Computed values

crystal & space group & functional & remark & computed direct gap E_g^dir [eV] \\
\hline
Rb2KHoF6 & P21/c & HSE06 hybrid DFT & 4f levels left out & 8.67 \\
YMnW2O8 & P-1 & HSE06 hybrid DFT & - & 0.94 \\
NaPdH2F8 & P-1 & HSE06 hybrid DFT & - & 1.68 \\
Ba2Cu3CmO6 & P4/mmm & HSE06 hybrid DFT & - & 2.71 \\